Calculated properties

With rev-vdW-DF2, we obtain for Co(CH2CHCH2)(CO)(a) → Co(CO)(a) + CH2CHCH2(a) on the cobalt (0001) surface (remark: this method puts whole depositions too far uphill) a reaction energy with each species adsorbed separately of -0.02 eV.
Calculations on the reaction Al(CH3CH(CH2)CH3)Cl* → Al(CH3CH(CH2)CH3)* + Cl* on Al-terminated γ-TiAl(110) with r2SCAN+rVV10//rev-vdW-DF2 (remark: this method puts whole depositions too far uphill; the slab's lower magnetic state isn't used) yield a reaction energy with each species adsorbed separately of 0.16 eV.
Calculations on the reaction Ni(dmap)* → Ni(CH3N(CH3)CH2C(CH3)O)* + H* on Ni/Si-terminated NiSi(111) (dmap: 1-dimethylamino-2-propoxide) with rev-vdW-DF2 (remark: this method puts whole depositions too far uphill) yield a reaction energy with each species adsorbed separately of 0.36 eV.
Calculations on the reaction Mo(CO)6 → Mo(CO)6* (between the inhibitors) at a full inhibitor layer of pyridine (bound by pyridine → C5H4N* + ½ H2; 4.6 per nm²), less one molecule per cell, on bare (110) face of molybdenum (slab cell with a surface area of 1.54 nm²) with r2SCAN+rVV10 (remark: not checked against measurements; other bonds change too) yield a reaction energy before product desorption, relative to the separated reactants of -2.07 eV.
With rev-vdW-DF2, we obtain for the surface reaction SiF2CH3_ads → CH3_ads + SiF2_ads on C54 TiSi2(111), Si termination (remark: not checked against measurements) a reaction energy with each species adsorbed separately of 0.32 eV.
With optB88-vdW//r2SCAN+rVV10, we obtain for the reaction [S]* + HfCl4 → Cl* + [S]HfCl3* at a full inhibitor layer of butanethiol (bound by BuSH → C4H9* + S* + ½ H2; 2.7 per nm²) on bare (110) face of tungsten (slab cell with a surface area of 1.48 nm²) (remark: not checked against measurements) a reaction energy before product desorption, relative to the separated reactants of -0.71 eV and an energy of the separated products relative to the separated reactants of 3.82 eV.
With optB88-vdW//r2SCAN+rVV10, we obtain for the reaction Ru(tmm)(CO)3 → Ru(tmm)(CO)2* + CO* (Ru(tmm)(CO)3 = tricarbonyl(trimethylenemethane)ruthenium) at a full inhibitor layer of N,N-dimethylaniline (bound by PhNMe2 → C8H10N* + ½ H2; 1.9 per nm²) on bare (0001) face of ruthenium (slab cell with a surface area of 1.57 nm²) (remark: not checked against measurements; the inhibitors move aside, over an unknown barrier) a reaction energy before product desorption, relative to the separated reactants of -0.96 eV.
Calculations on the reaction O-H* + MoF6 → O-MoF5* + HF (with that O pulled off the surface) on amorphous HfO2 with 6.7 OH per nm² (1.19 nm² cell) with r2SCAN+rVV10 (remark: not checked against measurements; one patch of a glass that a learned potential made; other bonds change too) yield a reaction energy before product desorption, relative to the separated reactants of -2.01 eV, an energy of the separated products relative to the separated reactants of -1.24 eV and a desorption energy of the gaseous by-product of 0.77 eV.
Calculations on the elementary step SiF2N(CH3)2* + * → SiFN(CH3)2* + F* on CoSi2(111) with Si termination with RPBE//rev-vdW-DF2 (remark: not checked against measurements) yield a reaction energy with each species adsorbed separately of 0.75 eV.
Calculations on the Langmuir–Hinshelwood step cyclo[CCCHCHCHCH](a) + O(a) → cyclo[CCCCHCHCH](a) + OH(a) over Rh(211) with r2SCAN+rVV10//rev-vdW-DF2 (remark: not checked against measurements; the slab's lower magnetic state isn't used) yield a reaction energy with each species adsorbed separately of 0.12 eV.
With RPBE//rev-vdW-DF2, we obtain for the reaction cyclo[CH(SiCl)CHCHCHCH]* → cyclo[CH(Si)CHCHCHCH]* + Cl* on Si-terminated IrSi(011) (axes b < a < c) (remark: not checked against measurements) a reaction energy with each species adsorbed separately of -0.32 eV.
Calculations on the reaction Hf-O + HF → Hf-F + H-O of one molecule with one Hf-O bond in Hf2Si2O5N2 in the amorphous state (at one 1.89 Å bond picked as typical, with the attacked Hf bonded to 3 O and 2 N, and the leaving O to 1 Si and 1 Hf at an angle of 157° to the bond) with rev-vdW-DF2 on r2SCAN+rVV10 geometries (remark: the same calculation in r2SCAN+rVV10 missed its lab check on reaction energies; a learned potential made the glass; the search is unsure in glasses with a metal; the attacked bond doesn't fully break) yield a product-state energy with the free molecule plus empty glass as the zero of energy (negative = more stable) of -0.16 eV.
With r2SCAN on r2SCAN+rVV10 geometries, we obtain for the reaction Si-N + NH3 → Si-NH2 + H-N of one molecule with one Si-N bond in amorphous Si52N56H16 (a model of Si-rich SiN:H at 13 at.% H concentration) (representative scissile bond of 1.75 Å, attacked Si center 4-fold coordinated by N, departing N 3-fold by Si, angled 118° and 127° from that bond) (remark: the same calculation in r2SCAN+rVV10 missed its lab check on reaction energies; the glass is a bond-switching model; the attacked bond doesn't fully break) a product-state energy with the free molecule plus empty glass as the zero of energy (negative = more stable) of 2.00 eV.
Calculations on cyclo[CH2CHCHCHCHCHCHCH]* → cyclo[CCHCH2CHCHCHCHCH]* + H* on Cu(111) with r2SCAN+rVV10//rev-vdW-DF2 (remark: not checked against measurements) yield a reaction energy with each species adsorbed separately of 0.73 eV.
Calculations on the elementary step *Al(acac)I → *AlI + *acac over Al/Sc-terminated Al3Sc(111) (acac: acetylacetonate) with r2SCAN+rVV10//rev-vdW-DF2 (remark: this method puts whole depositions too far uphill) yield a reaction energy with each species adsorbed separately of 0.26 eV.
With r2SCAN+rVV10//rev-vdW-DF2, we obtain for CH3CH(CH3)CH3* dissociation to CH3C(CH3)CH3* + H* on the HfN(100) surface exposing both Hf and N (remark: not checked against measurements; the program warned about an electronic state) a reaction energy with each species adsorbed separately of -0.42 eV.